orthorhombic HfNbVTiO8 (#47) by MACE-MPA-0 (machine-learned potential) → shear modulus (VRH average) 87.76 GPa, modulus of elasticity (Hill average) 228.5 GPa, max. Γ phonon freq. (computed cell) 735.4 cm-1